Simulation summary

## mono-H-terminated Si(100)-(2×1) (one H bonded to each dimer atom), etch step H2O2(g) → H2O (near the surface, with no covalent bond to it) + O (on its neighbour Si and a further Si), with the surface's Si-Si parted (the first reaction of H2O2 near the Ge-Si back bond of (*Si)2(*SiH)GeH; Ge in place of the reacting Si atom), 1.18 nm² cell
r2SCAN+rVV10 results
ZPVE correction to the activation barrier from the adsorbed state: -0.06 eV
ΔZPE of the transition state relative to the separated reactants: -0.03 eV
zero-point correction to the adsorption energy before reaction: 0.03 eV
ZPE(product) − ZPE(separated reactants): 0.05 eV

## Mo [Im-3m], Fe migration by the vacancy mechanism, on Mo's site, paired with a vacancy of Mo
r2SCAN results
net atomic charge of Fe from Bader analysis, lowest-energy state: 0.01 e
local magnetic moment on Fe in the most stable configuration: 2.89 μB
relaxation volume in the lowest-energy state: -8.6 Å^3
shortest Fe-Mo distance in the lowest-energy state: 2.70 angstrom

## Cu2O(100) with bridging OH at an areal density of 5.6/nm², standing in for copper's native oxide, reaction O-H* + HfCpCl3 → O-Hf(C5H5)Cl2* + HCl (HfCpCl3 = trichloro(cyclopentadienyl)hafnium), 1.43 nm² cell, gas at 10 Pa
transition-state theory on optB88-vdW//r2SCAN+rVV10 results
remark: r2SCAN+rVV10 missed its lab check on sticking probabilities; includes a rearrangement of the surface
log10(r_net / s⁻¹) per site at 150 °C, competing reactions neglected: 4.1
log10(r_net / s⁻¹) per site at 250 °C, competing reactions neglected: 3.8
log10(r_net / s⁻¹) per site at 350 °C, competing reactions neglected: 3.2
log10(r_net / s⁻¹) per site at 450 °C, competing reactions neglected: 2.5

## gas-phase dissociation PO(OMe)⁻ → PO⁻ + OCH3
ωB97M-V//ωB97X-D3(BJ) results
remark: not checked against measurements
ΔE_diss(0 K): 3.47 eV

## polar orthorhombic (Pca21) ZrO2 with Sr on 3.12% of the cation sites and Ta on 6.25% of the cation sites, stress-free, one quasi-random Zr29Ta2SrO64 cell
r2SCAN+rVV10 results
CN_eff(O): 3.3
mean bond distance of O to its bonded neighbours: 2.138 angstrom

## amorphous 1:3:6 indium-gallium-zinc oxide, Ga atom (bonded to 4 O; to 5 O without the defect; 2.60 Å from the defect) at an O vacancy (charge 0; the missing O was bonded to 1 Ga and 3 Zn; nearest metals Zn at 1.5 Å, Zn at 1.6 Å, Zn at 1.9 Å, Ga at 2.6 Å and Zn at 3.1 Å)
r2SCAN results
remark: not checked against measurements; a learned potential made the glass; includes a lasting rearrangement of the glass; with the core hole its sign may differ
initial-state Ga 1s core-level shift (CLS) from the mean Ga binding energy in the defect-free film: 0.38 eV
Ga 1s BE shift (initial state only, same atom, defective minus pristine): 0.14 eV

## monoclinic (P21/c) Hf0.5Zr0.5O2 with Ga on 12.5% of the cation sites and Nb on 12.5% of the cation sites, stress-free, one quasi-random Hf12Zr12Ga4Nb4O64 cell
r2SCAN+rVV10 results
CN_eff(Nb): 6.2
mean bond distance of Nb to its bonded neighbours: 2.026 angstrom
CN_eff(O): 3.2
mean bond distance of O to its bonded neighbours: 2.096 angstrom

## gaseous BBr3(CO), name: tribromo(carbonyl)boron
ωB97M-V//ωB97X-D3(BJ) results
remark: not checked against measurements
vertical IP: 10.20 eV
adiabatic ionisation energy: 9.80 eV
VEA: 0.71 eV
adiabatic EA: 1.85 eV
vertical detachment energy of the anion: 3.10 eV

## dual cation-doped m-ZrO2 (P21/c) with La on 3.12% and Al on 3.12% of cation sites and charge-compensating vacancies on 1.56% of O sites, stress-free, one quasi-random Zr30LaAlO63 cell
HSE06 on r2SCAN+rVV10 geometries results
remark: not checked against measurements
energy relative to the polar orthorhombic Pca2_1 phase: -49.7 meV per formula unit

## Rh3LaSi2 [No. 191], r2SCAN structure
HSE06 + Boltzmann transport with a constant mean free path results
remark: the same calculation in r2SCAN missed its lab check; so anisotropic that a polycrystal's value can lie far from the mean
ordinary RH at 295 K (H ∥ a, low-field limit, negative if electron-like): -0.363 ×10⁻¹⁰ m³/C
ordinary weak-field Hall coefficient at 295 K with the field along the c axis (negative for electron-like carriers): -14.5 ×10⁻¹⁰ m³/C
direction-averaged ordinary low-field Hall coefficient RH at 295 K (negative for electrons): -5.08 ×10⁻¹⁰ m³/C

## gas-phase dissociative ionization e⁻ + InF3(thf) → InF2(thf)⁺ + F + 2 e⁻, thf: tetrahydrofuran
B2GP-PLYP-D3(BJ)//ωB97X-D3(BJ) results
remark: not checked against measurements
0 K thermochemical threshold energy: 11.94 eV

## LuPt2Si2 [I4/mmm]
TASK results
remark: not checked against measurements; the lattice has imaginary phonons at 295 K in one or more functionals
ballistic conductance per unit area across the (001) plane: 0.723 ×10¹⁵ S/m²
ballistic conductance per unit area across the (100) plane: 0.619 ×10¹⁵ S/m²
ballistic conductance per unit area across the (110) plane: 0.601 ×10¹⁵ S/m²
ballistic conductance per unit area across the (101) plane: 0.647 ×10¹⁵ S/m²
ballistic conductance per unit area across the (111) plane: 0.620 ×10¹⁵ S/m²
ballistic conductance per area, mean over all planes: 0.665 ×10¹⁵ S/m²

## single O atom inserted into amorphous Ti35Al15N50, in one cell, at the most stable site, with nearby atoms Al 1.78, Ti 1.95, Ti 2.37, Ti 2.45 Å away, without zero-point energy
RPBE on rescaled r2SCAN geometries results
remark: not checked against measurements; a most stable site has a host atom moved to another place, and a lower one may have been missed; a learned potential made the glass
incorporation energy per atom at the most stable site (triplet O2 gas reference): -4.03 eV

## surface dissociation step HCN* + * → CN* + H* on Al/Ir-terminated IrAl(110)
harmonic transition-state theory on optB88-vdW//rev-vdW-DF2 results
remark: the same calculation in rev-vdW-DF2 missed its lab check on barriers
log10 kf(200 °C) in s⁻¹: 5.8
log10 kf(300 °C) in s⁻¹: 7.2
log10 kf(400 °C) in s⁻¹: 8.1
log10 of the reverse reaction rate per site in s⁻¹ at unit coverages and 300 °C: 0.8
common logarithm of the reaction probability per molecule striking the surface from the gas at 300 °C: -0.6

## pristine GaAs (110) facet, C atom (in C2H6N; bonded to 3 H and N; one of 2 alike) of the adsorbed product of the step SiMe3(NMe2) → SiMe3* + NMe2*, coverage 0.74 per nm²
PBEsol ΔSCF on r2SCAN+rVV10 geometries results
remark: its lab check passed, but had no case like this; the product may have lower forms
EB(C 1s) (adsorbate-free surface E_vac = 0, calibrated to one experimental line): 289.72 eV

## the gas-phase reaction Zr(OH) → Zr + OH
a collision-limit estimate on r2SCAN-D4//PBE0-D3(BJ) results
remark: not checked against measurements; spin-orbit coupling is treated only roughly; a ground state's spin is unsure
upper bound on log10(k∞/s⁻¹) at 200 °C: -39.6
upper bound on log10(k∞/s⁻¹) at 300 °C: -29.9
upper bound on log10(k∞/s⁻¹) at 400 °C: -23.2

## clean ruthenium (0001) surface, (benzene)(1,3-cyclohexadiene)ruthenium adsorbed on a full inhibitor layer of bis(dimethylamino)dimethylsilane (bound by SiMe2(NMe2)2 → SiC6H17N2* + ½ H2; 1.9 per nm²), less one molecule per cell,, 1.57 nm² cell
transition-state theory on optB88-vdW//r2SCAN+rVV10 results
remark: not checked against measurements; with estimated vibrations
Arrhenius activation energy of molecular desorption at 250 °C: 1.84 eV
log10 of the rate coefficient for molecular desorption in s⁻¹ at 150 °C: -3.8
log10 of the rate coefficient for molecular desorption in s⁻¹ at 250 °C: 0.5
log10 of the rate coefficient for molecular desorption in s⁻¹ at 350 °C: 3.3

## Ag2Ba [No. 191], r2SCAN structure
r2SCAN + SOC + Boltzmann transport with a constant mean free path results
remark: the same calculation in r2SCAN missed its lab check
ordinary RH at 295 K (H ∥ a, low-field limit, negative if electron-like): -7.95 ×10⁻¹⁰ m³/C
ordinary weak-field Hall coefficient at 295 K with the field along the c axis (negative for electron-like carriers): -7.05 ×10⁻¹⁰ m³/C
direction-averaged ordinary low-field Hall coefficient RH at 295 K (negative for electrons): -7.65 ×10⁻¹⁰ m³/C

## amorphous gallium zinc oxide with an atomic Ga:Zn ratio of 1:2, Zn atom (with a share of the trapped electrons; neighbours O at 1.99, 2.04 and 2.06 Å; nearest metal Ga at 2.57 Å; 1.63 Å from the defect) at an O vacancy (charge 0; the missing O was bonded to 1 Ga and 2 Zn; nearest metals Ga at 1.5 Å, Zn at 1.6 Å, Zn at 2.0 Å, Ga at 3.1 Å and Zn at 3.6 Å)
LAK on r2SCAN geometries results
remark: such values missed their lab check; a learned potential made the glass; the sign means little, as η is near 1
⁶⁷Zn C_Q: -9.5 MHz
electric-field-gradient (EFG) asymmetry η: 0.86

## dissociative ionization of gaseous AsH2(SH) by electron impact to give AsH2 + SH⁺ + 2 e⁻
ωB97M-V//ωB97X-D3(BJ) results
remark: not checked against measurements
0 K thermochemical threshold energy: 12.93 eV

## fluorine incorporated in place of oxygen in a low-density amorphous InGaZnO4 network (mass density 5.24 g/cm³), at an O site originally bonded to Zn at 2.02 Å, Zn at 2.04 Å, In at 2.22 Å, In at 2.23 Å
HISS results
remark: a learned potential made the glass; not checked against measurements; one site in one model
(+1/-1) thermodynamic transition level below the conduction band edge: -0.32 eV

## Mo(NtBu)2(NMe2)2 adsorbed on amorphous SiO2 with 4.1 F per nm², coverage 0.69 per nm², intact
ωB97M-V//r2SCAN+rVV10 results
remark: not checked against measurements; one small patch, and a learned potential made the glass; the surface is metastable, as it has a lower form
binding energy to the surface (negative if bound): -1.08 eV

## La-doped rocksalt Al0.75Sc0.25N with 8.33% of the cation sites substituted, stress-free, one quasi-random Al32Sc12La4N48 cell
r2SCAN results
remark: the same calculation in r2SCAN+rVV10 missed its lab check
ΔE vs. wurtzite (B4): 316.1 meV per formula unit

## substoichiometric polar Pca2_1 HfO2 with uncompensated oxygen vacancies occupying 6.25% of the O sublattice, stress-free, Hf32O60 cell, single domain, axis 1 the long one and 3 along the polarization as counted from fluorite
r2SCAN results
remark: not checked against measurements
elastic modulus C11: 378 GPa
elastic modulus C22: 385 GPa
elastic modulus C33: 345 GPa
elastic modulus C23: 116 GPa
elastic modulus C13: 104 GPa
elastic modulus C12: 141 GPa

## diamond-cubic Ge, Mn_i, net spin 5 μB at charge +2 and 4 μB at charge +1
HISS results
remark: such barriers missed their lab check, and real ones can be far lower
Marcus electron-capture barrier, q = +2: 0.32 eV
ΔEb for hole capture, q = +1 (classical, from potential energy curves along the configuration coordinate): 0.89 eV
nonradiative hole capture barrier in the Marcus approximation, charge state +1 before capture: 1.06 eV

## amorphous 3:1:1 indium-gallium-zinc oxide, In atom (bonded to 5 O; 3.54 Å from the defect) at an O vacancy holding two H (charge +2; as one H on metal and a hydroxyl; the missing O was bonded to 3 In; nearest metals In at 1.8 Å, In at 2.5 Å, In at 2.7 Å, Zn at 3.3 Å and In at 3.5 Å)
r2SCAN results
remark: not checked against measurements; a learned potential made the glass; without the cell's charged background, about 0.2 eV higher per unit of positive charge; with the core hole its sign may differ
initial-state In 1s core-level shift (CLS) from the mean In binding energy in the defect-free film: 0.00 eV
In 1s BE shift (initial state only, same atom, defective minus pristine): -0.17 eV

## Ir [No. 225], exchange of a solute In atom with a neighboring Ir vacancy, 2.72 Å jump with fractional vector 0, 0.5, 0.5
PBEsol results
remark: not checked against measurements
migration energy Em: 0.75 eV

## m-ZrO2, O_i, charge +1, spin 1/2, about C1 symmetry, nucleus: Zr with 8 O at 2.07 to 2.59 Å, 2.59 Å from the atom with the most spin
DD-PBE0 on HSE06 geometries results
remark: this charge is never the stable one
e²qQ/h (⁹¹Zr): -26.5 MHz
Voronoi atomic spin population ρ: -0.004 electrons

## Ca2AgSi3 [Fmmm], r2SCAN structure, axes a < b < c
LAK results
ballistic conductance per unit area across the (111) plane: 0.107 ×10¹⁵ S/m²

## polar orthorhombic (Pca21) HfO2 with Be on 6.25% of the cation sites and compensating vacancies on 3.12% of the O sites, stress-free, one quasi-random Hf30Be2O62 cell, single domain, axis 1 the long one and 3 along the polarization as counted from fluorite
LDA results
remark: not checked against measurements
elastic modulus C44: 80 GPa
elastic modulus C55: 77 GPa
elastic modulus C66: 111 GPa

## the Σ81 (778)[1-10] symmetric tilt grain boundary in bcc W
LAK + Landauer transport results
remark: the same calculation in r2SCAN missed its lab check
AR: 1.56 fΩ m²
mean probability of electron backscattering at the interface: 53.4 %
G/A (Landauer): 0.3424 ×10¹⁵ S/m²

## gas-phase reaction HfCp2Cl2 + SiH3NHSiH3 → Hf(N(SiH3)2)Cp2Cl + HCl, second reactant: a molecular model of an imide bridge; surface modeled: silicon nitride
transition-state theory with Eckart tunneling on PW6B95-D3(BJ)//ωB97X-D3(BJ) results
remark: not checked against measurements
log10 rate constant (cm3 molecule-1 s-1, 100 °C, high-P limit): -25.5
log10 rate constant (cm3 molecule-1 s-1, 200 °C, high-P limit): -23.6
log10 rate constant (cm3 molecule-1 s-1, 300 °C, high-P limit): -22.4
log10 rate constant (cm3 molecule-1 s-1, 400 °C, high-P limit): -21.4